1. tBuOH adsorbed on α-quartz SiO2(0001) with 9.7 geminal silanols per nm², coverage 0.70 per nm², intact: RPBE-D3//r2SCAN+rVV10 (remark: the same calculation in r2SCAN+rVV10 missed its lab check) adsorption energy (negative if bound) -0.60 eV